{"compound": "CoAuO2", "space_group": "Pna21", "method": "r2SCAN+U", "calculated minimum direct energy gap [eV]": 0.75}
{"compound": "barium sulfide (BaS8)", "space_group": "C2, no. 5", "method": "HSE06 hybrid DFT", "calculated minimum direct energy gap [eV]": 3.16, "calculated band gap including spin-orbit coupling [eV]": 3.06}
{"compound": "BNa3Se3", "space_group": "P6_3/m, no. 176", "method": "HSE06 hybrid DFT", "calculated minimum direct energy gap [eV]": 3.36, "D_calc [g/cm³]": 2.85, "decomposition energy ΔEd (compound minus competing phases) [meV atom⁻¹]": 27}
{"compound": "O8S2Si", "space_group": "P-3, no. 147", "method": "HSE06 hybrid DFT", "calculated minimum direct energy gap [eV]": 7.76}